Q: What does DFT (r2SCAN) give for the (101̄0) surface of Sc₄Ir₃ (R3̄, #148)?
A: The surface energy γ is 1.54 J/m^2.